RaVOF4 (Fdd2) / r²SCAN+U / μ_0M_s 0.11 T
K4PaNp3S8 (R-3m) / r²SCAN+rVV10 / μ_0M_s 0.38 T / electron spin polarisation at ε_F 100 %
C12H36Cl2P4W (I-42m, tetragonal) / r²SCAN+rVV10 / μ_0M_s 0.045 T
Cs2PdAuO4 (Amm2, orthorhombic) / DFT (r2SCAN) / μ_0M_s 0.060 T
Ti12Sn3Bi (Pmmm) / DFT (r2SCAN) / μ_0M_s 0.53 T / electron spin polarisation at ε_F -27 %
LaCeBr4 (P2/m) / r²SCAN+rVV10 / μ_0M_s 0.11 T / electron spin polarisation at ε_F 25 %
TaRuP (P-62m, hexagonal) / DFT (r2SCAN) / μ_0M_s 0.077 T / electron spin polarisation at ε_F 3 %
Sr2Ca6RhAg (Fm-3m, cubic) / DFT (r2SCAN) / μ_0M_s 0.025 T / electron spin polarisation at ε_F -34 %